DFT results

gaseous V(iPr)Cl3 (name: trichloro(isopropyl)vanadium) was studied in ωB97X-D3(BJ), where its Hirshfeld charge on the V atom equals 0.35 e, its Hirshfeld charge on the isopropyl ligand equals 0.07 e, its least positive Hirshfeld charge on one Cl atom equals -0.15 e, its most positive Hirshfeld charge on one Cl atom equals -0.12 e, its Hirshfeld spin population on the V atom equals 1.00 and its Hirshfeld spin population on the isopropyl ligand equals -0.07.